Computed values

## C54-titanium disilicide, isolated Zn impurity
DFT-r2SCAN results
Si-site substitutional solution enthalpy of Zn: 1.10 eV
solution energy of Zn on the Si site at saturation: 1.10 eV
ΔV per Zn-for-Si substitution: 3.7 Å3
binding energy E_bind of the Zn–vacancy pair (Zn on the Si sublattice): 0.46 eV